compound & symmetry & system & theory & remark & result & experimental value \\
\hline
Bi2RuVO6 & P4/mmm & at 4 GPa & DFT (r2SCAN) & doubtful & electronic density of states near the Fermi level (within about 0.2 eV) 0.490 states/eV per atom; spin polarization ratio near the Fermi energy 81.70 %; maximum local spin moment 1.137 Bohr magnetons & - \\
N2TiZr & R-3m & -0.8% biaxial strain in the (0001) plane & DFT-PBE & - & electronic density of states near the Fermi level (within about 0.2 eV) 0.378 states/eV per atom & - \\
WMoN2 & P-3m1 & -4.5% uniaxial strain along [1-100] & LAK & - & electronic density of states near the Fermi level (within about 0.2 eV) 0.444 states/eV per atom; mean carrier speed at the Fermi energy 7.308 10⁵ m/s & - \\
CN3Ta4 & R-3m & at 7.5 GPa & DFT-PBEsol & - & electronic density of states near the Fermi level (within about 0.2 eV) 0.355 states/eV per atom & - \\
hcp Ag & P63/mmc & started as hcp & DFT-PBE & - & electronic density of states near the Fermi level (within about 0.2 eV) 0.283 states/eV per atom; mean carrier speed at the Fermi energy 13.52 10⁵ m/s; G_Hill 28.17 GPa; Young's modulus (Voigt–Reuss–Hill average) 76.60 GPa; E − E_fcc 4.25 meV atom⁻¹; Poisson's ratio (Hill) 0.360 & Ag (Fm-3m): shear modulus 30.3 GPa (293 K, isotropic aggregate); Ag (fcc, Fm-3m): Young's modulus 79 GPa, Poisson's ratio 0.37 (annealed) \\
HfNbSe6Zr & - & sheet & DFT-PBE & - & electronic density of states near the Fermi level (within about 0.2 eV) 0.502 states/eV per atom & - \\
MoRu & P-6m2 & -1% uniaxial strain along [11-20] & DFT (LDA) & - & electronic density of states near the Fermi level (within about 0.2 eV) 0.885 states/eV per atom; mean carrier speed at the Fermi energy 5.172 10⁵ m/s & - \\
CaCu4Lu2Zr & R-3m & +1.5% uniaxial strain along [0001], other dimensions held & DFT-PBEsol & - & electronic density of states near the Fermi level (within about 0.2 eV) 0.764 states/eV per atom & - \\
MnFePd3Ni3 & Pmmm & - & r²SCAN+rVV10 & - & electronic density of states near the Fermi level (within about 0.2 eV) 0.471 states/eV per atom; spin polarization ratio near the Fermi energy -42.94 %; maximum local spin moment 3.986 Bohr magnetons & - \\
L12-ordered AgCu3 & - & - & AM05 & - & electronic density of states near the Fermi level (within about 0.2 eV) 0.276 states/eV per atom; G_Hill 52.01 GPa; Young's modulus (Voigt–Reuss–Hill average) 140.7 GPa; C11 184.6 GPa; C12 145.9 GPa; Poisson's ratio (Hill) 0.352 & - \\
manganese disulfide (MnS2) & R-3m & - & LDA (VWN) & - & electronic density of states near the Fermi level (within about 0.2 eV) 0.543 states/eV per atom; mean carrier speed at the Fermi energy 2.421 10⁵ m/s; spin polarization ratio near the Fermi energy -9.57 %; maximum local spin moment 2.606 Bohr magnetons & MnS2 (pyrite, Pa-3): ordered moment 5 μB (for Mn) \\
Cd2AsI & P-6m2 & at 0.5 GPa & revPBE & - & electronic density of states near the Fermi level (within about 0.2 eV) 0.219 states/eV per atom; mean carrier speed at the Fermi energy 4.813 10⁵ m/s & - \\